DFT results

According to revPBE+D3(BJ), the (11-20) surface of Si2CGe (R3m) (3.6 Å film) has an electron affinity χ of 4.24 eV. According to PBE, the (001) facet of orthorhombic perovskite cadmium metastannate (5.6 Å film) has an electron affinity χ of 5.41 eV. According to LAK, TaSnSe4 (P-3m1) has a density of states within about 0.4 eV of the Fermi energy of 0.295 states/eV per atom. According to PBE, a Ge(Al) center (next to 8 Al, 2 Nb and 2 Ta) in ordered Ta0.5Nb0.5Al3 (C2/m) (2.78% Ge) has a cell length a of 9.435 angstrom, a lattice parameter b of 3.852 angstrom, a unit-cell parameter c of 7.705 angstrom, a mean dopant-site bond length (CN = 12) of 2.839 angstrom and a relative change in mean atomic volume of 0.014 %. At the PBE+D3(BJ) level, a Zr(Ti) center in β-titanium(III) chloride (P63/mcm) (25% Zr) (remark: doubtful: the k-mesh, or the interpolation on it, may be too coarse) shows a spin polarisation of the electronic states near the Fermi level of 44.52 %, a total spin magnetic moment of the cell of 0.665 μ_B and a max. atomic spin moment ms of 0.216 μ_B. At the r2SCAN level, B substituting for Si in α-quartz SiO2 (P3221) (1 in 9) shows a cell length a of 4.881 angstrom, a unit-cell parameter c of 5.339 angstrom, a mean dopant-site bond length (CN = 4) of 1.462 angstrom and a relative change in mean atomic volume of -3.625 %. At the PBEsol level, Zn substituting for In in ScInSi2O7 (C2) (1 in 4) shows a ΔE_sub of 2.79 eV. According to optB88-vdW, the (010) facet of NbVC (P21/m) (6.0 Å film) has a density of states within about 0.2 eV of the Fermi energy of 0.977 states/eV per atom. At the MACE-MPA-0+D3(BJ) (machine-learned potential) level, a P(S) center in orthorhombic silicon disulfide (1 in 24) shows a ΔE_sub of 1.82 eV. At the PBE level, a (001) film of Na2CuInP2 (about 7 Å thick) shows an ionization energy of 2.27 eV. According to LDA, the (110) facet of gallium sesquisulfide (Imm2) (13.7 Å film) has an E_surf of 0.59 J m⁻². At the LDA level, a Cu(i)⁰ center in Cu2Al3 (P-3m1) (45-atom cell, Al-rich) (remark: doubtful: it includes the strain energy of another functional's geometry) shows a formation energy E_f of 0.38 eV.